Simulation summary

Crystal; Symmetry; Case; measured; Method; Remark; Result
rutile TiO2 with 5 Zr for Ti in 8 formula units; -; one quasi-random cell, stress-free, space group Imm2, the ideal rutile cell's axes a ≤ b; -; PBEsol on r²SCAN+rVV10 geometries; this method missed its lab check; "electronic dielectric constant along a 5.53; ε∞ (E ∥ b) 5.53; cc component of the high-frequency dielectric tensor ε∞ 6.44"
wurtzite CoO(0001) with 5.7 bridging OH per nm² (a model of cobalt's native oxide); -; "bis(ethylcyclopentadienyl)ruthenium adsorbed on a full inhibitor layer of acetylacetone (enol) (bound by Hacac + OH* → C5H7O2* + H2O; 2.8 per nm²), 1.40 nm² cell"; -; r²SCAN+rVV10; not checked against measurements; adsorption energy for molecular (undissociated) adsorption, negative if favorable -0.81 eV
tetragonal Nb4N3; -; -; a = 4.386, c = 8.683 Å (γ); r2SCAN meta-GGA; -; "lattice parameter a 4.396 angstrom; unit-cell parameter c 8.615 angstrom"
CaIrSn2; Cmcm; r2SCAN structure, axes a < c < b; -; r²SCAN with spin–orbit coupling + Boltzmann transport with a constant mean free path; the same calculation in r2SCAN missed its lab check; "ordinary low-field Hall coefficient RH for B ∥ a at 295 K (negative for electrons) 0.106 ×10⁻¹⁰ m³/C; normal Hall coefficient at 295 K (low field along b, negative for n-type conduction) 8.01 ×10⁻¹⁰ m³/C; ordinary Hall coefficient R0 in the low-field limit (T = 295 K, H ∥ c, negative for electrons) 2.74 ×10⁻¹⁰ m³/C; directional mean of the ordinary Hall coefficient for ωcτ ≪ 1 at 295 K (RH < 0 for electrons) 3.62 ×10⁻¹⁰ m³/C"
vanadium aluminum carbide; P6_3/mmc, no. 194; hydrogen trapped by the carbon vacancy, nearest neighbors of H: 6 V; -; r2SCAN meta-GGA; -; "closest H-V contact 2.01 angstrom; off-centre distance of hydrogen from the closest ideal carbon site (vacated) 0.00 angstrom"
Sn substituting for one Ta atom at a depth of 1.2 Å in Si-terminated TaSi2(10-12); -; tin relaxes away from the ideal site; -; RPBE on rescaled rev-vdW-DF2 geometries; the same calculation in rev-vdW-DF2 missed its lab check on pure metals; impurity formation energy E_form for Sn in place of Ta, relative to the elemental solids α-Sn and Ta 1.70 eV
bare Rh(111); -; "surface Rh atom (bonded to 9 Rh, and to 2 C of the adsorbate; 0.2 Å above the adsorbate-free surface's top heavy atom; one of 2 alike) beside the adsorbed product of the step RuCp2 → Ru(C5H5)* + C5H5*, coverage 1.01 per nm²"; -; PBEsol ΔSCF on r²SCAN+rVV10 geometries; "its lab check passed, but had no case like this; the product may have lower forms"; "Rh 3d5/2 BE (vs. EF, one-point calibration to experiment) 307.16 eV; Rh 3d5/2 CLS relative to the substrate component -0.05 eV"
gaseous HfF4(NHMe2); -; name: (dimethylamine)tetrafluorohafnium; -; PBE0-D3(BJ)//ωB97X-D3(BJ); "not checked against measurements; the ion is at best metastable"; E(neutral) − E(anion) at the anion's equilibrium geometry 0.96 eV
NH3(ads) → NH2(ads) + H(ads) on Mo(110) at a CH2CHCH2 precoverage of 2.7 nm⁻²; -; periodic surface cell of 1.12 square nanometres; -; harmonic transition-state theory on rev-vdW-DF2; "this method missed its lab check on clean surfaces' barriers; the barrier may be too high, as the path starts above the reactants' lowest state"; "base-10 logarithm of the forward reaction rate constant in s⁻¹ at 200 °C 5.4; base-10 logarithm of the forward reaction rate constant in s⁻¹ at 300 °C 6.6; base-10 logarithm of the forward reaction rate constant in s⁻¹ at 400 °C 7.5; base-10 logarithm of the per-site reverse rate constant in s⁻¹ at 300 °C and unit coverages -2.2"
an adlayer of atomic H on Ru(10-11); -; 0.93 nm² cell; -; r²SCAN+rVV10//rev-vdW-DF2; -; "average formation energy per adsorbate at a coverage of 17.3 nm⁻², relative to gas-phase H2 -0.60 eV; average formation energy per adsorbate at a coverage of 22.7 nm⁻², relative to gas-phase H2 -0.52 eV; average formation energy per adsorbate at a coverage of 23.8 nm⁻², relative to gas-phase H2 -0.49 eV"
oxygen vacancy in amorphous In–Ga–O (In:Ga = 2:1); -; EF = E_CBM, μ = ½E(O2); -; r2SCAN meta-GGA; "a learned potential made the glass; not checked against measurements"; "standard deviation over samples of the lowest formation energy among all sites, charge +2 0.23 eV; standard deviation over samples of the lowest formation energy among all sites, charge 0 0.30 eV"
low-density a-InGaZnO4 model with ρ = 5.53 g·cm⁻³; -; Ga atom (bonded to 4 O at 1.86 to 1.88 Å), defect-free, melt-quenched sample 2; -; r2SCAN meta-GGA; "such values missed their lab check; a learned potential made the glass"; "⁷¹Ga NMR quadrupolar coupling parameter C_Q -15.9 MHz; EFG asymmetry parameter η 0.30"